First-principles data

The initial uptake of HfCl4 after the inhibitor trimethoxy(propyl)silane (100 Pa; a full layer wherever it stays) on clean W(110) vs. a-Si3N4 bearing 4.3 NH2/nm² and 4.3 NH/nm² (precursor at 10 Pa) was studied in transition-state theory on r²SCAN+rVV10 (no better than guessing on published processes) (remark: this method missed its lab check on sticking probabilities; first steps on ideal surfaces, not a film's selectivity; one patch of a glass that a learned potential made; the slab has a lower form; this approach missed its lab check on selectivity), where its decadic logarithm of the uptake rate ratio r(W(110))/r(Si3N4) at 150 °C equals 0.0.